## SrZn(OH)$_{4}$·H$_{2}$O (space group #2)
r²SCAN + SOC results
valence spin splitting: 0.00 meV
valence spin splitting coefficient α: 0.00 eV Å
conduction spin splitting: 0.00 meV
conduction spin splitting coefficient α: 0.00 eV Å

## SrMg$_{3}$Pd$_{2}$ (space group #191)
r²SCAN results
width of hyperbolic range: 0.00 eV
mean interband ε2 from 800 to 2500 nm: 32

## Ba5PbP2 (space group I4/mcm)
HSE results
theoretical least direct gap: 0.23 eV
theoretical band gap with spin-orbit coupling: 0.07 eV
theoretical least direct gap with spin-orbit coupling: 0.13 eV

## Na$_{2}$LuWO$_{4}$(PO$_{4}$) (space group #73)
r²SCAN results
electrons per atom (filled shells, P 3p): 1.0
band centre from the valence band top (filled shells, P 3p): -4.75 eV
electrons per atom (filled shells, O 2p): 4.9
band centre from the valence band top (filled shells, O 2p): -2.00 eV

## Sr$_{3}$Au$_{4}$Sn$_{7}$ (space group #12)
r²SCAN results
volume: 25.7 Å³ per atom

## La$_{3}$Pd$_{4}$Cu$_{4}$ (space group #71)
r²SCAN results
mean Bader charge (La): 1.51 e
mean Bader charge (Pd): -0.78 e
mean Bader charge (Cu): -0.36 e

## Hf$_{2}$TaSi$_{2}$ (space group #127)
r²SCAN results
states at the Fermi level per eV per atom of its element (Hf 5d): 0.38
states at the Fermi level per eV per atom of its element (Ta 5d): 0.56
states at the Fermi level per eV per atom of its element (Si 3p): 0.061

## Ga$_{4}$GeSe$_{7}$ (space group #7)
r²SCAN+rVV10 results
electrons per atom (filled shells, Ga 4s): 1.0
band centre from the valence band top (filled shells, Ga 4s): -7.03 eV
electrons per atom (filled shells, Ga 4p): 1.7
electrons per atom (filled shells, Ge 4s): 1.9
band centre from the valence band top (filled shells, Ge 4s): -6.26 eV
electrons per atom (filled shells, Ge 4p): 1.9